DFT results

HSE06 run on rhombohedral InAl3AsSb3 (space group R3m, rhombohedral), with the lattice vectors of InAl3PSb3 finished: calculated direct band gap = 1.164 eV
HSE06 run on L10 FePt (space group P4/mmm, tetragonal), +3% uniaxial strain parallel to [100] finished: lowest ω_opt(Γ) (< 0 if imaginary) = 146.8 1/cm
HSE03 run on tetragonal Mg4CuGa (space group I422, tetragonal), (100) in-plane biaxial strain of +1.5% (remark: doubtful) finished: total energy per atom referenced to zero strain = 0.948 meV/atom
PET-OMAD-S (machine-learned potential) run on orthorhombic Hf3TaC4 (space group Pmmm, orthorhombic) finished: bulk modulus K = 252 GPa